## Ge, (C_Ge–H_i) defect complex, charge-state-specific ground-state geometry
hybrid DFT (HSE06) results
formation energy relative to the unstrained crystal at -1.5% hydrostatic volume strain, charge -1, Fermi energy at the valence band edge: -113 meV
formation energy relative to the unstrained crystal at +1.5% hydrostatic volume strain, charge -1, Fermi energy at the valence band edge: 103 meV
formation energy relative to the unstrained crystal at -2% biaxial strain in the (001) plane, most stable orientation, defect charge -1, Fermi energy at the valence band edge: -323 meV
formation energy relative to the unstrained crystal at +2% biaxial strain in the (001) plane, most stable orientation, defect charge -1, Fermi energy at the valence band edge: -20 meV
change in defect formation energy at -1% strain under uniaxial stress along [110] for charge state -1, most favorable orientation, Fermi level at the VBM: -168 meV
change in defect formation energy at +1% strain under uniaxial stress along [110] for charge state -1, most favorable orientation, Fermi level at the VBM: -54 meV

## amorphous InGaZnO4 surface with an OH density of 6.9 nm⁻², reaction O-Ta(NMe2)4* + H2O → O-Ta(NMe2)3(OH)* + HNMe2 (co-reactant's ligand exchange; following O-H* + Ta(NMe2)5 → O-Ta(NMe2)4* + HNMe2; the grafted Ta is bonded to two O of the surface), cell cross-section 1.16 nm² parallel to the surface
HSE06-D3(BJ)//r²SCAN+rVV10 results
remark: not checked against measurements; one patch of a glass that a learned potential made
ΔE_ads before reaction (negative if bound): -0.87 eV
energy of the separated products relative to the separated reactants: -0.67 eV
E(adsorbed products) − E(separated reactants), before desorption: -0.92 eV
E_des of the gaseous product: 0.25 eV

## non-crystalline In–Ga–Zn oxide with [In]:[Ga]:[Zn] = 5:1:6, O atom (bonded to 2 In and 1 Zn; 3.83 Å from the defect) at interstitial H (charge -1; as H on metal; nearest metals Zn at 1.7 Å, In at 2.0 Å, In at 2.6 Å, Zn at 3.0 Å and Ga at 3.1 Å)
HSE06 on r²SCAN geometries results
remark: such values missed their lab check; a learned potential made the glass; usually not the lowest form at this charge
C_Q(¹⁷O): 5.97 MHz

## non-crystalline In–Ga–Zn oxide with [In]:[Ga]:[Zn] = 2:1:1, O atom (bonded to 1 Ga and 3 Zn; 3.33 Å from the defect) at an O vacancy holding two H (charge +2; as one H on metal and a hydroxyl; the missing O was bonded to 2 Ga and 1 Zn; nearest metals Ga at 1.8 Å, Ga at 1.9 Å, Zn at 2.1 Å, Ga at 2.5 Å and Ga at 3.7 Å)
LAK on r²SCAN geometries results
remark: such values missed their lab check; a learned potential made the glass
C_Q(¹⁷O): 2.47 MHz

## gas-phase dissociation GaMe(OH) → GaMe + OH
r²SCAN-D4//ωB97X-D3(BJ) results
remark: not checked against measurements
bond strength (BDE, 0 K): 3.05 eV

## 2L WS2 (R-type, midpoint of the AbA BcB → AbA CaC path), -1% equibiaxial strain, bottom-up stacking notation, uppercase anions
r²SCAN+rVV10 results
remark: not checked against measurements
energy relative to AbA BcB stacking: 13.24 meV per unit cell
interlayer separation measured between the facing planes of atoms: 3.250 Å

## NH2 adlayer on the Ni/Si-terminated NiSi(010) surface (b < a < c), 1.16 nm² of surface per periodic cell
rev-vdW-DF2 results
electron work function at a surface coverage of 0.9 nm⁻²: 4.49 eV
average Bader charge per adsorbate at a coverage of 0.9 nm⁻²: -0.75 e
electron work function at a surface coverage of 3.5 nm⁻²: 3.61 eV
average Bader charge per adsorbate at a coverage of 3.5 nm⁻²: -0.77 e
electron work function at a surface coverage of 5.2 nm⁻²: 3.27 eV
average Bader charge per adsorbate at a coverage of 5.2 nm⁻²: -0.77 e

## H-transfer step from adsorbed CCHCHCHCHO to the Ni(111) surface, CCHCHCHCHO* → CCHCHCHCO* + H*
RPBE//rev-vdW-DF2 results
remark: not checked against measurements
reaction energy relative to isolated adsorbed species, without coadsorbate interactions: -0.30 eV

## bcc Mo(110) / D022 Al3Ta(112) junction, bottom layer first, 12 lower to 3 upper surface cells, strain at most 1%, close-packed rows parallel
DFT (r2SCAN) results
remark: this method missed its lab check; an idealized interface
interfacial work of adhesion, Al3Ta overlayer on Mo: 4.30 J m-2

## gas-phase reaction Ni(guan)2 → Ni(guan) + guan, guan: N,N'-diisopropyl-2-dimethylamidoguanidinato
a collision-limit estimate on ωB97M(2)//PBE0-D3(BJ) results
remark: not checked against measurements; a ground state's spin is unsure
log10 of an upper bound on the high-pressure rate constant in s⁻¹ at 200 °C: -19.8
log10 of an upper bound on the high-pressure rate constant in s⁻¹ at 300 °C: -12.4
log10 of an upper bound on the high-pressure rate constant in s⁻¹ at 400 °C: -7.3

## SiO2(101) (α-cristobalite, 4.9 single silanols/nm²), band of the Si-O stretch of OH bonded to Si (mixed with the motion of the slab's own bonds; bend of OH bonded to Si; the higher in wavenumber of 2 such; one mode per cell) at the reacting site after the step O-H* + HfCl4 → O-HfCl3* + HCl, cell covering 1.6 square nanometres
r²SCAN+rVV10 results
remark: not checked against measurements; the product may have lower forms
infrared intensity per cell for polarization perpendicular to the surface: 13 km/mol

## bare alpha-MoO3(010), ligand transfer O* + SF4 → O-SF3* + F*, which hands F to a top Mo atom (originally bonded to 6 O), simulation cell with a 1.29 nm² cross-section parallel to the surface
ωB97M-V//r²SCAN+rVV10 results
remark: not checked against measurements; the slab may be too thin
adsorption energy of the reactant in the initial state, negative when bound: -0.35 eV
energy of reaction, separated reactants to product: 0.55 eV
energy change of reaction from isolated reactants to product, best site found: 0.38 eV

## otherwise H-terminated Si(001)-(2×1) with rebonded SB steps, reaction SiCl2(g) → SiCl2* (addition to dangling bonds; the Si atom bridges the two sites) at two neighbouring rebonded atoms at a step's foot (bare Si and bare Si), cell cross-section 4.73 nm² parallel to the surface
HSE06-D3(BJ)//r²SCAN+rVV10 results
remark: not checked against measurements
product energy referenced to the separated reactants: -3.40 eV

## the gas-phase reaction Pt(Me-amd)2 + H2O → Pt(OH)(Me-amd) + HMe-amd, Me-amd: N,N'-dimethylacetamidinato
ωB97M(2)//PBE0-D3(BJ) results
remark: not checked against measurements; the saddle lies below the separated products; the barrier from the reactants' complex may be much higher
one-step barrier height in enthalpy at 298 K with respect to the free reactants: 71.8 kJ/mol

## reaction between HF and In(OH)2(NHInF(OH)(H2O))(H2O) in water yielding In(OH)2(NH2)(H2O) and InF2(OH)(H2O), un-ionized molecules at 1 M in pure water, without explicit solvation
LC-ωPBE-D3(BJ)/SMD//B3LYP-D4 results
remark: checked against only a few measurements; the continuum hydrates HF too weakly
reaction free energy at 25 °C: -29.0 kJ/mol

## tantalum nitride (TaN) [No. 187], WC structure, uniaxial tensile stress along [0001] superimposed on a constant 4 GPa hydrostatic pressure, stress and strain measured from the pressurized state
DFT (r2SCAN) results
[2-1-10] lateral strain at a longitudinal tensile strain of 1%: -0.2 %
[2-1-10] lateral strain at a longitudinal tensile strain of 2.5%: -0.4 %
[2-1-10] lateral strain at a longitudinal tensile strain of 5%: -0.8 %
[2-1-10] lateral strain at a longitudinal tensile strain of 7.5%: -1.1 %
[2-1-10] lateral strain at a longitudinal tensile strain of 10%: -1.3 %
[2-1-10] lateral strain at a longitudinal tensile strain of 12.5%: -1.6 %

## gaseous 4-MeOC6H4NH2, name: 4-methoxyaniline
B2GP-PLYP-D3(BJ)//ωB97X-D3(BJ) results
remark: not checked against measurements; spin-contaminated; the ion is at best metastable
VDE (anion optimizes to a loose complex of fragments): 2.58 eV

## Ni-Al compound Ni3Al [No. 221], bound B–vacancy pair, with the vacancy on the Al site,, nearest neighbors of B: 8 Ni
DFT (r2SCAN) results
remark: run without spin, though r2SCAN would give the crystal moments
closest B-Ni contact: 2.08 Å
d(B–V_Al) with the vacancy at the nearest ideal Al site: 0.60 Å

## V_O defect in amorphous In-Ga-Zn oxide, In/Ga/Zn = 2/1/3, E_F at the CBM, referenced to ½O2
DD-PBE0 results
remark: a learned potential made the glass; not checked against measurements; some of its traps are shallow in r2SCAN, and may ionise in a larger cell
site-to-site variation (standard deviation) of ΔH_f for the defect with charge 0: 0.39 eV

## the gas-phase dissociation CrO2HEt → CrO2Et + H
CCSD(T)//ωB97X-D3(BJ) results
remark: not checked against measurements; some of this molecule's thresholds have a large triples correction
bond strength (BDE, 0 K): 2.43 eV

## non-crystalline In–Ga–Zn oxide with [In]:[Ga]:[Zn] = 3:1:1, O atom (bonded to 2 In, 1 Ga and 1 Zn; 3.69 Å from the defect) at interstitial H (charge -1; as a hydroxyl; nearest metals Zn at 2.3 Å, Zn at 2.4 Å, Ga at 2.5 Å, Ga at 2.6 Å and In at 2.6 Å)
HSE06 on r²SCAN geometries results
remark: such values missed their lab check; a learned potential made the glass; it may ionize in a larger cell; metals trap two of the electrons, and in HSE06 such forms are almost never as stable as charge +1
C_Q(¹⁷O): 3.32 MHz

## Pt-Ga compound Pt3Ga [No. 127], relaxed using the r2SCAN functional
LAK results
G/A (ballistic) across (001): 0.400 ×10¹⁵ S/m²
G/A (ballistic) across (100): 0.533 ×10¹⁵ S/m²
G/A (ballistic) across (110): 0.535 ×10¹⁵ S/m²
G/A (ballistic) across (101): 0.516 ×10¹⁵ S/m²
G/A (ballistic) across (111): 0.519 ×10¹⁵ S/m²

## atomic hydrogen adsorbed on ruthenium (0001) with hydrogen preadsorbed at 5.0 atoms/nm², 1.59 nm² of surface per periodic cell
r²SCAN+rVV10//rev-vdW-DF2 results
remark: the same calculation in rev-vdW-DF2 missed its lab check on clean surfaces; the clean surface's cell may differ in width
ΔΔE_ads vs. clean surface (positive = weaker binding): 0.05 eV

## aqueous ligand substitution [BiF3(H2O)2] + F⁻ → [BiF4(H2O)]⁻ + H2O
ωB97M-V/SMD//B3LYP-D4 with no outer waters results
remark: this method missed its lab check; the method's mean absolute error on like measurements is 8.1 log units
log K for binding at 25 °C: 12.2
standard Gibbs free energy of reaction at 25 °C: -69.8 kJ/mol